Compound  Case  Functional  Remark  Energy relative to the adsorbed state O* [eV]
interstitial O atom in the subsurface layers of the Co/Si-terminated CoSi(100) slab  weakest-bound O at 5.1 atoms/nm² (4/cell), most stable site at 2.15–4.3 Å depth, others still adsorbed  BEEF-vdW on rescaled rev-vdW-DF2 geometries  the same calculation in rev-vdW-DF2 missed its lab check on pure metals  3.07
subsurface interstitial O under the Ni-terminated δ-Ni2Si(100) surface  axes b < a < c, 1.9 O atoms/nm², most stable site up to 2.15 Å deep  BEEF-vdW on rescaled rev-vdW-DF2 geometries  the same calculation in rev-vdW-DF2 missed its lab check on pure metals; a whole plane shifted sideways, so it may depend on the slab's size  2.43
subsurface interstitial O under the Si-terminated PtSi(011) surface  axes b < a < c, 1.3 O atoms/nm², most stable site 2.37 to 4.73 Å deep  BEEF-vdW on rescaled rev-vdW-DF2 geometries  the same calculation in rev-vdW-DF2 missed its lab check on pure metals; reference state: metastable, as a structure with a displaced host atom lies lower  2.18
O in a subsurface interstitial site below the Al-terminated (110) face of TiAl in the γ phase  indices of the four-atom cell, the most weakly bound atom of an adsorbed layer of 10.2 O atoms/nm² (7 per cell), with the others left on the surface, most stable site 2.15 to 5 Å deep  rev-vdW-DF2  this method missed its lab check on pure metals  0.58
subsurface interstitial O under the stepped Ir(211) surface  the most weakly bound atom of an adsorbed layer of 5.5 O atoms/nm² (4 per cell), with the others left on the surface, most stable site 2.15 to 4.3 Å deep  rev-vdW-DF2  this method missed its lab check on pure metals  3.33
interstitial oxygen just below the copper (100) surface  O coverage 5.1 atoms/nm² (3 per cell), most weakly bound atom at its most stable subsurface site within 2.15 Å of the surface, the rest staying adsorbed  r²SCAN+rVV10 on rescaled rev-vdW-DF2 geometries  the same calculation in rev-vdW-DF2 missed its lab check on pure metals  1.25
subsurface interstitial O under the Si-terminated Mo3Si(110) surface  the most weakly bound atom of an adsorbed layer of 10.3 O atoms/nm² (7 per cell), with the others left on the surface, most stable site up to 2.15 Å deep  BEEF-vdW on rescaled rev-vdW-DF2 geometries  the same calculation in rev-vdW-DF2 missed its lab check on pure metals; metastable, as a structure with another adatom moved lies over 1 eV lower  2.09
subsurface interstitial O under the Si-terminated hexagonal MoSi2(10-11) surface  the most weakly bound atom of an adsorbed layer of 5.6 O atoms/nm² (4 per cell), with the others left on the surface, most stable site 2.15 to 4.3 Å deep  BEEF-vdW on rescaled rev-vdW-DF2 geometries  the same calculation in rev-vdW-DF2 missed its lab check on pure metals  3.46